DFT results

Compound  Space group  Functional  Lattice constant a [Å]  Lattice constant c [Å]
NZr2  P4_2/mnm  GGA-PBEsol  5.370  3.276